Calculated properties

ZrMgAs2 (10-10) in P63mc, No. 186
functional: DFT (r2SCAN)
surface formation energy: 0.83 J/m^2

TaAlLaSrO5N (1 0 0) in Imm2, No. 44
functional: DFT (r2SCAN)
remark: may be polar
surface formation energy: 3.76 J/m^2

La2Si2O7 (3 1 -1) in C2/m, No. 12
functional: DFT (r2SCAN)
surface formation energy: 0.87 J/m^2

Bi2CaO6 (11-21) in P-31m, No. 162
functional: DFT (r2SCAN)
surface formation energy: 0.78 J/m^2

Al2CoFe (2 1 1) in I4/mmm, No. 139
functional: DFT (r2SCAN)
surface formation energy: 2.54 J/m^2

RhRu3 (1 0 0) in P21/m, No. 11
functional: DFT (r2SCAN)
surface formation energy: 3.02 J/m^2

SnCu4SiTe6 (1 0 0) in P1, No. 1
functional: r2SCAN+rVV10
surface formation energy: 0.49 J/m^2

TaCuO3 (0 2 1) in Pnma, No. 62
functional: DFT (r2SCAN)
surface formation energy: 0.88 J/m^2

Be3ZnTe4 (1 0 2) in I-42m, No. 121
functional: r2SCAN+rVV10
surface formation energy: 0.53 J/m^2

Nd2O3 in R-3c, (10-14) surface
functional: DFT (r2SCAN)
surface formation energy: 1.18 J/m^2

CaSb3S3Br5 (1 0 0) in Pm, No. 6
functional: r2SCAN+rVV10
surface formation energy: 0.22 J/m^2

Ir2Nb (1 1 1) in P4/mcc, No. 124
functional: r2SCAN+rVV10
surface formation energy: 2.47 J/m^2

Mg2Ni3Ga in R-3m, (20-25) surface, no spin
functional: DFT (r2SCAN)
surface formation energy: 1.79 J/m^2

Ta2LuC3 (1 3 1) in C2/m, No. 12
functional: DFT (r2SCAN)
surface formation energy: 1.53 J/m^2

TiWPd6 in P63/mmc, (10-11) surface
functional: DFT (r2SCAN)
surface formation energy: 1.89 J/m^2

C14 Co3W2Si (21-30), no spin
functional: DFT (PBEsol)
surface formation energy: 3.39 J/m^2